- AlCr2Se4 (Fd-3m): r2SCAN meta-GGA elastic stiffness C11 96.2 GPa, elastic stiffness C12 64.6 GPa, elastic stiffness C44 40.7 GPa